DFT results

crystal, space group, system, method, remark, result
Sn3Ge2Si7, "Cm, monoclinic", -, PET-OMat-S (machine-learned potential), -, lowest zone-center optical phonon frequency (negative if imaginary) 36.08 1/cm
FeBa2O3, "Immm, orthorhombic", -, HISS, doubtful: it relaxed to a cell whose proportions differ from the given one's by over 8%, lowest zone-center optical phonon frequency (negative if imaginary) 88.15 1/cm
TiHf2SSe5, "P3m1, trigonal", -, rVV10, -, lowest zone-center optical phonon frequency (negative if imaginary) 19.10 1/cm
NiAu8, I4/mmm, -, r2SCAN meta-GGA, -, lowest zone-center optical phonon frequency (negative if imaginary) 54.86 1/cm
ZrRb2F6, "Fm-3m, cubic", -, DFT (PBEsol), -, lowest zone-center optical phonon frequency (negative if imaginary) -60.72 1/cm; average electronic part of the relative permittivity 2.087; long-wavelength index of refraction (isotropic average) 1.445; optical birefringence (extraordinary minus ordinary) 0.000
ordered Sn0.5Ge0.2Si0.3, "Imm2, orthorhombic", "biaxial ε∥ = -2.4%, (100) plane", r2SCAN meta-GGA, -, lowest zone-center optical phonon frequency (negative if imaginary) 30.78 1/cm
SrLi2GeS2Se2, C2, -, r2SCAN meta-GGA, -, lowest zone-center optical phonon frequency (negative if imaginary) 86.53 1/cm; average electronic part of the relative permittivity 4.908; long-wavelength index of refraction (isotropic average) 2.215
PbNi5, "Cmmm, orthorhombic", with the lattice vectors of Ni5Ge, r2SCAN meta-GGA, -, lowest zone-center optical phonon frequency (negative if imaginary) 141.1 1/cm